Computed values

Calculations on the aqueous cleavage of the Ge-Ge bond of Ge(GeH3)(OH)2-GeH3 (a cluster model of germanium) by water (helped by F⁻) (3 further explicit waters, etchant at 1 mol/L, direct path with no adduct) with ωB97M-V/SMD//B3LYP-D4 (remark: this method missed its lab check) yield an electronic energy ΔE of the prereaction complex referenced to the free reactants of -53.0 kJ/mol, an electronic energy of the first transition state relative to the separated reactants (Ge-O forms, Ge-Ge breaks and H transfer) of 56.5 kJ/mol, an electronic energy of the first intermediate relative to the separated reactants (with the bond broken and a new group on the center) of 50.5 kJ/mol, a TS2 electronic energy (H transfer, vs. free reactants) of 56.4 kJ/mol, an electronic energy of IM2 (bond cleaved, new group attached to the centre) with respect to the isolated reactants of 54.0 kJ/mol and a TS3 electronic energy (H transfer, vs. free reactants) of 60.0 kJ/mol.
Calculations on hydrolysis of the Si–Ge bond in the SiGe cluster model SiHF2-GeH3 by H2O in aqueous solution (3 further explicit waters, in pure water, associative path) with ωB97M-V/SMD//B3LYP-D4 (remark: this method missed its lab check) yield an electronic energy ΔE of the prereaction complex referenced to the free reactants of -24.3 kJ/mol, a TS1 electronic energy relative to infinitely separated reactants (Si-O bond forming, 2 H transfers) of 3.0 kJ/mol, an electronic energy change on forming the intermediate adduct from the isolated reactants of -26.8 kJ/mol, an electronic energy of transition state 2, where the silicon–germanium bond breaks and 2 hydrogen transfers occur, relative to infinitely separated reactants of 26.6 kJ/mol and an electronic energy of the post-reactive complex measured from the reactants at infinite separation of -124.7 kJ/mol.
With ωB97M-V/SMD//B3LYP-D4, we obtain for the aqueous cleavage of the Si-O bond of SiH-O at a corner of the cage Si4O6, whose other corners bear H (a cluster model of hydrogen silsesquioxane) by water (3 further explicit waters, in pure water, associative path) (remark: this method missed its lab check) an electronic energy ΔE of the prereaction complex referenced to the free reactants of -20.3 kJ/mol, a relative electronic energy of the first intermediate (adduct, separated reactants = 0) of -25.3 kJ/mol, a second-step (2 H transfers) transition-state electronic energy relative to the reactants at infinite separation of 4.3 kJ/mol, an INT2 (adduct) electronic energy relative to infinitely separated reactants of 3.2 kJ/mol, an electronic energy of the third transition state relative to the separated reactants (Si-O breaks and 2 H transfers) of 8.6 kJ/mol and an electronic energy of the post-reactive complex measured from the reactants at infinite separation of -98.3 kJ/mol.
Calculations on the wet-etch step in which aqueous OH⁻ breaks the Ga-N bond of the GaN cluster model GaCl2(H2O)-NH2 (3 further explicit waters, etchant at 1 mol/L, hydrolysis) with ωB97M-V/SMD//B3LYP-D4 (remark: this method missed its lab check; includes the metal's uptake of water; the metal may hold too few waters) yield an electronic energy ΔE of the prereaction complex referenced to the free reactants of -103.9 kJ/mol, a transition-state electronic energy for Ga–N bond cleavage relative to separated reactants of -73.9 kJ/mol and an electronic energy of the post-reactive complex measured from the reactants at infinite separation of -86.4 kJ/mol.
Calculations on Si–Si bond scission by aqueous OH⁻ in SiH2(OH)-Si(SiH3)2GeH3 (SiGe cluster model) (3 further explicit waters, etchant at 1 mol/L, associative path) with ωB97M-V/SMD//B3LYP-D4 (remark: this method missed its lab check) yield an electronic energy ΔE of the prereaction complex referenced to the free reactants of -82.9 kJ/mol, a ΔE‡_el (separated reactants → TS1, Si-O bond formation) of -34.2 kJ/mol, a relative electronic energy of the first intermediate (adduct, separated reactants = 0) of -79.4 kJ/mol, a TS2 electronic energy referenced to the free reactants (Si-Si bond-breaking step) of -78.9 kJ/mol, an electronic energy of IM2 (bond cleaved, new group attached to the centre) with respect to the isolated reactants of -120.5 kJ/mol and a TS3 electronic energy (H transfer, vs. free reactants) of -85.4 kJ/mol.
With ωB97M-V/SMD//B3LYP-D4, we obtain for the aqueous cleavage of the Si-H bond of SiH(GeH3)F-H (a cluster model of SiGe) by water (3 further explicit waters, in pure water, associative path) (remark: this method missed its lab check) an electronic energy ΔE of the prereaction complex referenced to the free reactants of -25.7 kJ/mol, a TS1 electronic energy relative to infinitely separated reactants (Si-O bond forming, 2 H transfers) of 18.7 kJ/mol, an electronic energy change on forming the intermediate adduct from the isolated reactants of 18.5 kJ/mol, a relative electronic energy of TS2 (Si–H scission with H transfer, separated reactants = 0) of 41.5 kJ/mol and an electronic energy of the post-reactive complex measured from the reactants at infinite separation of -88.0 kJ/mol.
With ωB97M-V/SMD//B3LYP-D4, we obtain for Si–Si hydrolysis of SiH(SiH3)2-SiH3 (silicon cluster model, aqueous, NH3-assisted) (3 further explicit waters, etchant at 1 mol/L, associative path) (remark: this method missed its lab check) an electronic energy ΔE of the prereaction complex referenced to the free reactants of -24.8 kJ/mol, a ΔE‡_el (separated reactants → TS1, Si-O bond formation) of 20.4 kJ/mol, a relative electronic energy of the first intermediate (adduct, separated reactants = 0) of 11.1 kJ/mol, a TS2 electronic energy referenced to the free reactants (Si-Si bond-breaking step) of 39.4 kJ/mol, an electronic energy of IM2 (bond cleaved, new group attached to the centre) with respect to the isolated reactants of 26.1 kJ/mol and a TS3 electronic energy (H transfer, vs. free reactants) of 35.2 kJ/mol.
Calculations on the attack of HF in water that breaks the Ge-Ge bond of GeH(GeH3)(SiH3)-GeH3 (a model cluster for SiGe) (3 further explicit waters, etchant at 1 mol/L, direct path with no adduct) with ωB97M-V/SMD//B3LYP-D4 (remark: this method missed its lab check) yield an electronic energy ΔE of the prereaction complex referenced to the free reactants of -23.7 kJ/mol, an electronic energy of the transition state relative to the separated reactants (Ge-F forms, Ge-Ge breaks and 4 H transfers) of 122.6 kJ/mol and an electronic energy of the post-reactive complex measured from the reactants at infinite separation of -5.5 kJ/mol.
With ωB97M-V/SMD//B3LYP-D4, we obtain for the aqueous oxidation of the Si-Si bond of SiH3-SiH3 (a cluster model of silicon) by H2O2 with HF (3 further explicit waters, etchant at 1 mol/L, its parts already together, one-step oxidation) (remark: this method missed its lab check) an electronic energy ΔE of the prereaction complex referenced to the free reactants of -13.2 kJ/mol, an electronic energy of the transition state relative to the separated reactants (2 Si-O bonds form, Si-Si breaks, O-O breaks and 4 H transfers) of 89.9 kJ/mol and an electronic energy of the post-reactive complex measured from the reactants at infinite separation of -528.4 kJ/mol.
Calculations on the aqueous cleavage of the Si-O bond of SiF3-OSiF3 (a cluster model of SiO2) by HF with H3O⁺ (3 further explicit waters, etchant at 1 mol/L, its parts already together, associative path) with ωB97M-V/SMD//B3LYP-D4 (remark: this method missed its lab check) yield an electronic energy ΔE of the prereaction complex referenced to the free reactants of -34.5 kJ/mol, an electronic energy of TS1 (Si–F bond formation and H transfer) relative to the separated reactants of -39.2 kJ/mol, a relative electronic energy of the first intermediate (adduct, separated reactants = 0) of -70.4 kJ/mol, a relative electronic energy of TS2 (Si–O bond forming, separated reactants = 0) of -52.5 kJ/mol, an INT2 (adduct) electronic energy relative to infinitely separated reactants of -69.3 kJ/mol and a TS3 electronic energy (H transfer, vs. free reactants) of -52.0 kJ/mol.
Calculations on Zn–O bond scission in Zn(OH)(H2O)2–OIn(OH)2(H2O) by the OH⁻ ion in water (cluster model of In-, Ga-, Zn- or Sn-based oxides like IGZO or ITO) (3 further explicit waters, etchant at 1 mol/L, hydrolysis) with ωB97M-V/SMD//B3LYP-D4 (remark: this method missed its lab check; includes the metal's uptake of water; the metal may hold too few waters; forms with a further bridge, which can be much lower, were left out) yield an electronic energy ΔE of the prereaction complex referenced to the free reactants of -128.2 kJ/mol, a transition-state electronic energy for Zn–O bond cleavage relative to separated reactants of -78.6 kJ/mol and an electronic energy of the post-reactive complex measured from the reactants at infinite separation of -106.1 kJ/mol.
Calculations on the aqueous cleavage of the Si-O bond of Si((CH2)3NH2)(OH)2-OSiH3 (a cluster model of a low-k film or a silane's monolayer) by OH⁻ (3 further explicit waters, etchant at 1 mol/L, associative path) with ωB97M-V/SMD//B3LYP-D4 (remark: this method missed its lab check) yield an electronic energy ΔE of the prereaction complex referenced to the free reactants of -71.5 kJ/mol, a ΔE‡_el (separated reactants → TS1, Si-O bond formation) of -27.4 kJ/mol, an electronic energy change on forming the intermediate adduct from the isolated reactants of -51.1 kJ/mol, an electronic energy change from the isolated reactants to transition state 2 (Si-O bond dissociation) of -34.9 kJ/mol and an electronic energy of the post-reactive complex measured from the reactants at infinite separation of -73.9 kJ/mol.
Calculations on the wet-etch step in which aqueous OH⁻ breaks the Ge-O bond of the GeO2 cluster model Ge(OH)3-OGeH3 (3 further explicit waters, etchant at 1 mol/L, associative path) with ωB97M-V/SMD//B3LYP-D4 (remark: this method missed its lab check) yield an electronic energy ΔE of the prereaction complex referenced to the free reactants of -84.1 kJ/mol, an electronic energy of TS1 (Ge–O bond formation and H transfer) relative to the separated reactants of -50.4 kJ/mol, an electronic energy change on forming the intermediate adduct from the isolated reactants of -100.0 kJ/mol, an electronic energy change from the isolated reactants to transition state 2 (Ge-O bond dissociation) of -54.8 kJ/mol and an electronic energy of the post-reactive complex measured from the reactants at infinite separation of -78.9 kJ/mol.
With ωB97M-V/SMD//B3LYP-D4, we obtain for Si(GeH3)2(OH)-H + OH⁻ (aqueous Si-H cleavage, SiGe cluster model) (3 further explicit waters, etchant at 1 mol/L, associative path) (remark: this method missed its lab check) an electronic energy ΔE of the prereaction complex referenced to the free reactants of -79.5 kJ/mol, a TS1 electronic energy relative to infinitely separated reactants (Si-O bond forming, 2 H transfers) of -29.7 kJ/mol, a relative electronic energy of the first intermediate (adduct, separated reactants = 0) of -69.6 kJ/mol, an electronic energy change from the isolated reactants to transition state 2 (Si-H bond dissociation) of -20.0 kJ/mol, an electronic energy of IM2 (bond cleaved, new group attached to the centre) with respect to the isolated reactants of -35.6 kJ/mol and a TS3 electronic energy (H transfer, vs. free reactants) of -32.8 kJ/mol.
Calculations on the cleavage of the Si–N bond by aqueous F⁻ in the Si(CH3)(NH2)2-NHSiH3 cluster model of SiCN (3 further explicit waters, etchant at 1 mol/L, associative path) with ωB97M-V/SMD//B3LYP-D4 (remark: this method missed its lab check) yield an electronic energy ΔE of the prereaction complex referenced to the free reactants of -44.7 kJ/mol, a ΔE‡_el (separated reactants → TS1, Si-F bond formation) of -1.7 kJ/mol, a relative electronic energy of the first intermediate (adduct, separated reactants = 0) of -27.9 kJ/mol, a TS2 electronic energy (H transfer, vs. free reactants) of 13.8 kJ/mol, an INT2 (adduct) electronic energy relative to infinitely separated reactants of 2.4 kJ/mol and a ΔEel of the Si–N bond-breaking transition state TS3 vs. separated reactants of 5.1 kJ/mol.
Calculations on the aqueous cleavage of the Ge-O bond of GeCl(OH)2-OGeH3 (a cluster model of GeO2) by H3PO4 (3 further explicit waters, etchant at 1 mol/L, associative path) with ωB97M-V/SMD//B3LYP-D4 (remark: this method missed its lab check) yield an electronic energy ΔE of the prereaction complex referenced to the free reactants of -53.9 kJ/mol, a ΔE‡_el (separated reactants → TS1, Ge-O bond formation) of -44.7 kJ/mol, a relative electronic energy of the first intermediate (adduct, separated reactants = 0) of -62.0 kJ/mol, a TS2 electronic energy (H transfer, vs. free reactants) of -45.4 kJ/mol, an INT2 (adduct) electronic energy relative to infinitely separated reactants of -52.8 kJ/mol and a ΔEel of the Ge–O bond-breaking transition state TS3 vs. separated reactants of -38.3 kJ/mol.
Calculations on the wet-etch step in which aqueous HF2⁻ breaks the Si-O bond of the SiO2 cluster model Si(OH)3-OSi(OH)3 (3 further explicit waters, etchant at 1 mol/L, associative path) with ωB97M-V/SMD//B3LYP-D4 (remark: this method missed its lab check) yield an electronic energy ΔE of the prereaction complex referenced to the free reactants of -82.9 kJ/mol, an electronic energy of TS1 (Si–F bond formation and H transfer) relative to the separated reactants of -40.7 kJ/mol, a relative electronic energy of the first intermediate (adduct, separated reactants = 0) of -66.3 kJ/mol, a TS2 electronic energy (H transfer, vs. free reactants) of -60.7 kJ/mol, an INT2 (adduct) electronic energy relative to infinitely separated reactants of -60.2 kJ/mol and a ΔEel of the Si–O bond-breaking transition state TS3 vs. separated reactants of -49.3 kJ/mol.
With ωB97M-V/SMD//B3LYP-D4, we obtain for the aqueous oxidation of the Si-Si bond of Si(SiH3)F2-SiH3 (a cluster model of silicon) by ClO⁻ (3 further explicit waters, etchant at 1 mol/L, multistep oxidation) (remark: this method missed its lab check) an electronic energy ΔE of the prereaction complex referenced to the free reactants of -43.1 kJ/mol, an electronic energy change on forming the intermediate adduct from the isolated reactants of -84.2 kJ/mol, an electronic energy of the second transition state relative to the separated reactants (Si-O forms, Si-Si breaks and O-Cl breaks) of -57.8 kJ/mol and an electronic energy of the post-reactive complex measured from the reactants at infinite separation of -589.2 kJ/mol.
Calculations on neutral aqueous hydrolysis of the Si-O bond in the HSQ model cluster SiH(OSiH3)2-OSiH3 (3 further explicit waters, in pure water, associative path) with ωB97M-V/SMD//B3LYP-D4 (remark: this method missed its lab check) yield an electronic energy ΔE of the prereaction complex referenced to the free reactants of -26.0 kJ/mol, a ΔE‡_el (separated reactants → TS1, Si-O bond formation) of -1.4 kJ/mol, a relative electronic energy of the first intermediate (adduct, separated reactants = 0) of -7.2 kJ/mol, a TS2 electronic energy (H transfer, vs. free reactants) of 27.8 kJ/mol, an INT2 (adduct) electronic energy relative to infinitely separated reactants of 19.4 kJ/mol and an electronic energy at the third saddle point (breaking Si···O bond, transfer of H) with the separated reactants taken as zero of 22.0 kJ/mol.
Calculations on the aqueous cleavage of the Zn-O bond of Zn(OH)(H2O)2-OZn(OH)(H2O)2 (a cluster model of an oxide of In, Ga, Zn or Sn, such as IGZO or ITO) by water (3 further explicit waters, in pure water, hydrolysis) with ωB97M-V/SMD//B3LYP-D4 (remark: this method missed its lab check; includes the metal's uptake of water; the metal may hold too few waters; forms with a further bridge, which can be much lower, were left out) yield an electronic energy ΔE of the prereaction complex referenced to the free reactants of -70.6 kJ/mol, a transition-state electronic energy for Zn–O bond cleavage relative to separated reactants of -37.2 kJ/mol and an electronic energy of the post-reactive complex measured from the reactants at infinite separation of -53.0 kJ/mol.
With ωB97M-V/SMD//B3LYP-D4, we obtain for the H3O⁺-assisted cleavage of the Si-N bond in SiH3-NHSiH3 (a model cluster for hydrogen-rich silicon nitride or polysilazane) by aqueous HF (3 further explicit waters, etchant at 1 mol/L, its parts already together, associative path) (remark: this method missed its lab check) an electronic energy ΔE of the prereaction complex referenced to the free reactants of -37.8 kJ/mol, an electronic energy of TS1 (Si–F bond formation and H transfer) relative to the separated reactants of -38.0 kJ/mol, an electronic energy change on forming the intermediate adduct from the isolated reactants of -94.2 kJ/mol, an electronic energy change from the isolated reactants to transition state 2 (Si-N bond dissociation) of -72.6 kJ/mol and an electronic energy of the post-reactive complex measured from the reactants at infinite separation of -114.0 kJ/mol.
With ωB97M-V/SMD//B3LYP-D4, we obtain for the aqueous cleavage of the Si-O bond of Si(C2H5)(OH)2-OSiH3 (a cluster model of a low-k film or a silane's monolayer) by H3PO4 (3 further explicit waters, etchant at 1 mol/L, associative path) (remark: this method missed its lab check) an electronic energy ΔE of the prereaction complex referenced to the free reactants of -49.5 kJ/mol, an electronic energy of TS1 (Si–O bond formation and H transfer) relative to the separated reactants of 5.5 kJ/mol, an electronic energy change on forming the intermediate adduct from the isolated reactants of -14.8 kJ/mol, an electronic energy of transition state 2, where the silicon–oxygen bond breaks and 3 hydrogen transfers occur, relative to infinitely separated reactants of 19.5 kJ/mol and an electronic energy of the post-reactive complex measured from the reactants at infinite separation of -33.0 kJ/mol.
Calculations on the aqueous cleavage of the Si-Sn bond of SiF3-SnH3 (a cluster model of SiGeSn) by HF2⁻ (3 further explicit waters, etchant at 1 mol/L, associative path) with ωB97M-V/SMD//B3LYP-D4 (remark: this method missed its lab check) yield an electronic energy ΔE of the prereaction complex referenced to the free reactants of -31.6 kJ/mol, a relative electronic energy of the first intermediate (adduct, separated reactants = 0) of -73.5 kJ/mol, an electronic energy of the second transition state relative to the separated reactants (Si-F forms and H transfer) of -63.6 kJ/mol, an INT2 (adduct) electronic energy relative to infinitely separated reactants of -93.3 kJ/mol, a ΔEel of the Si–Sn bond-breaking transition state TS3 vs. separated reactants of -82.3 kJ/mol and an electronic energy of the third intermediate relative to the separated reactants (with the bond broken and a new group on the center) of -92.7 kJ/mol.
With ωB97M-V/SMD//B3LYP-D4, we obtain for the aqueous cleavage of the Si-Cl bond of Si(OSiH3)3-Cl (a cluster model of SiO2 with leftover Cl) by HF (3 further explicit waters, etchant at 1 mol/L, direct path with no adduct) (remark: this method missed its lab check) an electronic energy ΔE of the prereaction complex referenced to the free reactants of -26.3 kJ/mol, an electronic energy of the transition state relative to the separated reactants (Si-F forms, Si-Cl breaks and H transfer) of -16.9 kJ/mol and an electronic energy of the post-reactive complex measured from the reactants at infinite separation of -89.8 kJ/mol.
With ωB97M-V/SMD//B3LYP-D4, we obtain for the breaking of the Si-N bond by OH⁻(aq) in SiN_x modeled as the cluster Si(NH2)2(OH)-NHSiH3 (3 further explicit waters, etchant at 1 mol/L, associative path) (remark: this method missed its lab check) an electronic energy ΔE of the prereaction complex referenced to the free reactants of -71.0 kJ/mol, a ΔE‡_el (separated reactants → TS1, Si-O bond formation) of -15.8 kJ/mol, a relative electronic energy of the first intermediate (adduct, separated reactants = 0) of -62.4 kJ/mol, a TS2 electronic energy (H transfer, vs. free reactants) of -22.6 kJ/mol, an INT2 (adduct) electronic energy relative to infinitely separated reactants of -32.4 kJ/mol and a ΔEel of the Si–N bond-breaking transition state TS3 vs. separated reactants of -24.9 kJ/mol.
Calculations on the aqueous cleavage of the Ge-O bond of GeCl2(OH)-OGeH3 (a cluster model of GeO2) by H2O2 (keeping its O-O bond) (3 further explicit waters, etchant at 1 mol/L, associative path) with ωB97M-V/SMD//B3LYP-D4 (remark: this method missed its lab check) yield an electronic energy ΔE of the prereaction complex referenced to the free reactants of -37.9 kJ/mol, an electronic energy of TS1 (Ge–O bond formation and H transfer) relative to the separated reactants of -18.8 kJ/mol, a relative electronic energy of the first intermediate (adduct, separated reactants = 0) of -28.6 kJ/mol, a TS2 electronic energy (H transfer, vs. free reactants) of -18.1 kJ/mol, an INT2 (adduct) electronic energy relative to infinitely separated reactants of -26.0 kJ/mol and a ΔEel of the Ge–O bond-breaking transition state TS3 vs. separated reactants of -8.4 kJ/mol.
Calculations on the breaking of the Si-N bond by HF2⁻(aq) in SiN_x modeled as the cluster Si(NHSiH3)2F-NHSiH3 (3 further explicit waters, etchant at 1 mol/L, associative path) with ωB97M-V/SMD//B3LYP-D4 (remark: this method missed its lab check) yield an electronic energy ΔE of the prereaction complex referenced to the free reactants of -34.2 kJ/mol, a ΔE‡_el (separated reactants → TS1, Si-F bond formation) of -20.9 kJ/mol, a relative electronic energy of the first intermediate (adduct, separated reactants = 0) of -62.1 kJ/mol, a second-step (2 H transfers) transition-state electronic energy relative to the reactants at infinite separation of -41.6 kJ/mol, an INT2 (adduct) electronic energy relative to infinitely separated reactants of -80.9 kJ/mol and a ΔEel of the Si–N bond-breaking transition state TS3 vs. separated reactants of -52.5 kJ/mol.
Calculations on hydrolysis of the Al–O bond in the Al2O3 cluster model Al(OH)F(H2O)-OAl(OH)2(H2O) by H2O in aqueous solution (3 further explicit waters, in pure water, hydrolysis) with ωB97M-V/SMD//B3LYP-D4 (remark: this method missed its lab check; includes the metal's uptake of water; the metal may hold too few waters; forms with a further bridge, which can be much lower, were left out) yield an electronic energy ΔE of the prereaction complex referenced to the free reactants of -83.3 kJ/mol, an electronic energy of the transition state relative to the separated reactants (Al-O breaks and H transfer) of -37.8 kJ/mol and an electronic energy of the post-reactive complex measured from the reactants at infinite separation of -53.7 kJ/mol.
With ωB97M-V/SMD//B3LYP-D4, we obtain for the aqueous cleavage of the Ge-Si bond of Ge(GeH3)(SiH3)(OH)-SiH3 (a cluster model of SiGe) by OH⁻ (3 further explicit waters, etchant at 1 mol/L, associative path) (remark: this method missed its lab check) an electronic energy ΔE of the prereaction complex referenced to the free reactants of -52.8 kJ/mol, an electronic energy of TS1 (Ge–O bond formation and H transfer) relative to the separated reactants of -29.6 kJ/mol, a relative electronic energy of the first intermediate (adduct, separated reactants = 0) of -38.3 kJ/mol, an electronic energy of IM2 (bond cleaved, new group attached to the centre) with respect to the isolated reactants of 9.2 kJ/mol, a TS3 electronic energy (H transfer, vs. free reactants) of 36.1 kJ/mol and an electronic energy of the post-reactive complex measured from the reactants at infinite separation of -55.0 kJ/mol.
Calculations on hydrolysis of the Zr–O bond in the ZrO2 cluster model ZrF3-OZr(OH)3 by H2O in aqueous solution (3 further explicit waters, in pure water, hydrolysis) with ωB97M-V/SMD//B3LYP-D4 (remark: this method missed its lab check; includes the metal's uptake of water; the metal may hold too few waters; forms with a further bridge, which can be much lower, were left out) yield an electronic energy ΔE of the prereaction complex referenced to the free reactants of -149.0 kJ/mol, a transition-state electronic energy for Zr–O bond cleavage relative to separated reactants of -109.3 kJ/mol and an electronic energy of the post-reactive complex measured from the reactants at infinite separation of -131.6 kJ/mol.
Calculations on the splitting of the Si–Si bond of the SiGe model cluster SiH(GeH3)2-SiH3 on reaction with the F⁻ anion under aqueous conditions (3 further explicit waters, etchant at 1 mol/L, associative path) with ωB97M-V/SMD//B3LYP-D4 (remark: this method missed its lab check) yield an electronic energy ΔE of the prereaction complex referenced to the free reactants of -24.9 kJ/mol, a relative electronic energy of the first intermediate (adduct, separated reactants = 0) of -14.3 kJ/mol, an electronic energy of IM2 (bond cleaved, new group attached to the centre) with respect to the isolated reactants of 40.3 kJ/mol, an electronic energy of the third transition state relative to the separated reactants (Si-O forms and H transfer) of 56.4 kJ/mol and an electronic energy of the post-reactive complex measured from the reactants at infinite separation of -84.0 kJ/mol.
With ωB97M-V/SMD//B3LYP-D4, we obtain for NH3-mediated Mo–O bond hydrolysis in MoO2(OH)–OMoO2OH (MoO3 cluster model) in water (3 further explicit waters, etchant at 1 mol/L, hydrolysis) (remark: this method missed its lab check; includes the metal's uptake of water; the metal may hold too few waters; forms with a further bridge, which can be much lower, were left out) an electronic energy ΔE of the prereaction complex referenced to the free reactants of -142.5 kJ/mol, an electronic energy of the transition state relative to the separated reactants (Mo-O breaks and H transfer) of -96.2 kJ/mol and an electronic energy of the post-reactive complex measured from the reactants at infinite separation of -110.2 kJ/mol.